crystal; symmetry; case; theory; remark; result
amorphous-phase Ga2O3; -; "Ga atom (bonded to 5 O; 3.86 Å from the defect) at an O vacancy (charge 0; the missing O was bonded to 3 Ga; nearest metals Ga at 1.6 Å, Ga at 1.6 Å, Ga at 3.0 Å, Ga at 3.1 Å and Ga at 3.8 Å)"; r2SCAN meta-GGA; "such values missed their lab check; a learned potential made the glass"; "quadrupole coupling C_Q of ⁷¹Ga 10.2 MHz; field-gradient asymmetry η 0.61"
zinc blende InAs; F-43m; Si-on-As substitution, charge state -1, free-carrier scattering neglected, defect concentration 1 × 10²⁰ cm⁻³; PBEsol (partly with r²SCAN force constants) + T-matrix and Boltzmann transport; "the same calculation in r2SCAN missed its lab check on dopants that give free carriers; the defect's scattering is probably a little low; the host's gap nearly or wholly closes in this functional"; "lattice thermal conductivity at 300 K (free paths limited by boundaries to 20 nm) 2.99 W/(m K); lattice thermal conductivity at 300 K (free paths limited by boundaries to 100 nm) 6.21 W/(m K); lattice thermal conductivity at 300 K (free paths limited by boundaries to 1000 nm) 11.9 W/(m K)"
interstitial O in amorphous In-Ga-Zn oxide (In:Ga:Zn = 1:3:6); -; at a site where it rests at charge 0 as a peroxide ion, with O bonded to Ga at 1.92 Å, Zn at 2.02 Å, and O bonded to Zn at 2.05 Å, Zn at 2.06 Å, In at 2.65 Å; r2SCAN meta-GGA; "a learned potential made the glass; not checked against measurements, and a related check on crystals missed; a single hole may be bound too weakly; one site in one model"; effective correlation energy U 0.08 eV
strontium- and tin-codoped wurtzite GaN, with 25% and 25% of cation sites occupied, respectively; -; fully relaxed, single Ga24Sr12Sn12N48 SQS; DFT-LDA; not checked against measurements; "lattice constant a 3.434 Å; lattice constant c 5.455 Å"
process e⁻ + SnH(SiH3) → SnH⁻ + SiH3 (DEA, gas phase); -; -; PBE0-D3(BJ)//ωB97X-D3(BJ); not checked against measurements; thermochemical threshold energy at 0 K 0.95 eV
gas-phase dissociative electron attachment e⁻ + HfF4(OMe2) → HfF3(OMe2) + F⁻; -; -; ωB97M-V//ωB97X-D3(BJ); not checked against measurements; thermochemical threshold energy at 0 K 3.71 eV
a shorted capacitor of tetragonal (P4mm) PbTiO3 (001) between SrO-ended SrRuO3(001) electrodes; -; 17 cation planes thick, ending in TiO2, cubic perovskite SrRuO3 strained to fit the film, abrupt single-domain model, with Al in place of all the outermost cations at its top interface, polarized toward the top interface, planes counted from the interface that the polarization points away from; r²SCAN+rVV10; not checked against measurements; "out-of-plane polar cation-anion offset in cation plane 1 0.31 Å; out-of-plane polar cation-anion offset in cation plane 2 0.36 Å; out-of-plane polar cation-anion offset in cation plane 3 0.29 Å; out-of-plane polar cation-anion offset in cation plane 4 0.37 Å; out-of-plane polar cation-anion offset in cation plane 5 0.29 Å; out-of-plane polar cation-anion offset in cation plane 6 0.37 Å"
hydrogen-terminated 4H-SiC(0001) with a single Si–H bond on every outermost Si atom; -; reacted XeF2 (split into Xe (with no bond to the surface), HF (with H from the slab, with no bond to the surface) and F (on Si)), areal coverage of 1.02 per square nanometer; r²SCAN on r²SCAN+rVV10 geometries; other products may be lower; shift of the vacuum level by the adsorbate (relative to the adsorbate-free surface) 0.67 eV
the Si vacancy on Si-terminated C49 TiSi2(021); -; ideal cut; RPBE; "the same calculation in r2SCAN missed its lab check on pure metals' adatoms; another, rearranged cut of this plane is lower; this ideal face wouldn't be stable in equilibrium"; "migration barrier (along [100]) 1.15 eV; activation energy of diffusion, formation plus migration (along [100], stoichiometric crystal at 300 °C) 1.45 eV; migration barrier counted from the lowest metastable state on its path (along [100]) 0.93 eV; migration barrier (across [100]) 1.30 eV; activation energy of diffusion, formation plus migration (across [100], stoichiometric crystal at 300 °C) 1.60 eV"
Ru monomer at a triangular-microfacet B step of Ru(0001) with every third edge atom replaced by In; -; -; RPBE; "the adatom is metastable, as it's lower once it enters or rearranges the surface; functionals disagree on its spin; the added element's arrangement is assumed"; energy at the step's foot relative to the terrace -0.411 eV
amorphous-phase InGaZnO4; -; "Ga atom (bonded to 5 O; 3.62 Å from the defect) at an O vacancy (charge +2; the missing O was bonded to 2 In, 1 Ga and 1 Zn; nearest metals In at 2.3 Å, Zn at 2.4 Å, In at 2.5 Å, Ga at 2.8 Å and Zn at 3.3 Å)"; LAK on r²SCAN geometries; "such values missed their lab check; a learned potential made the glass"; quadrupole coupling C_Q of ⁷¹Ga -18.9 MHz
C2H6 adsorbed on hydroxylated monoclinic ZrO2(-111) with 4.5 × 10¹⁴ bridging OH per cm²; -; adsorbed as the whole molecule, 0.75 per square nanometre; r²SCAN+rVV10; -; "shortest bond from adsorbate H to surface Zr 2.69 Å; largest change in C-H bond length on adsorption 0.006 Å; largest change in C-C bond length on adsorption 0.000 Å"